Simulation summary

r2SCAN+rVV10 run on hydroxylated monoclinic HfO2(-111) surface (2.3 terminal OH/nm², 2.3 bridging OH/nm²), surface O atom (bonded to Hf, and to Hf of the adsorbate; accepting an H bond from O; level with the adsorbate-free surface's top heavy atom) beside the adsorbed product of the step O-Hf(NMe2)3* + O → O-Hf(NMe2)2(NMeCH2)* + OH (earlier: Hf(NMe2)4 binds at O-H and loses NMe2 as HNMe2), coverage 0.76 per nm² (remark: the product may have lower forms) finished: bond length d(O-Hf) = 2.05 Å, d(O–Hf_ads) = 1.93 Å, r(H···A) as hydrogen-bond acceptor from O–H = 1.90 Å